DFT results

an H interstitial near the SiO2/GaN(1-100) interface (within amorphous SiO2, 0.9 Å off interface 2, attached to 1 O in charge state q = +1, to 1 Si in charge state q = -1) was studied in hybrid DFT (HSE06) (remark: one site in one model; shallow levels aren't counted; its depth differs with its charge), where its equilibrium trap charge state with the Fermi level at Ev of GaN equals 1 e and its q (EF at GaN CBM) equals -1 e.